Computed values

| compound | symmetry | functional | remark | energy to give off solid Se [eV per Se atom] |
|---|---|---|---|---|
| Ca2 Rb5 Se12 Y5 | Pm, monoclinic | r2SCAN+rVV10 | the crystal is unstable | 4.02 |